First-principles data

| Formula | Symmetry | System | Method | Remark | Isotropic ¹¹⁹Sn hyperfine coupling constant A_iso [MHz] | Anisotropic part (A∥ − a)/2 of the ¹¹⁹Sn hyperfine interaction [MHz] |
|---|---|---|---|---|---|---|
| rutile SnO2 | P42/mnm | Zn on Sn's site next to Zn on Sn's site, charge -3, spin 1/2, about Cs symmetry, nucleus: Sn with 6 O at 2.00 to 2.08 Å, 4.66 Å from the atom with the most spin | PBEsol on HSE06 geometries | a mean over unlike nuclei or directions; another electronic state than HSE06's; the isotropic part lacks core polarization | 14.4 | -2.90 |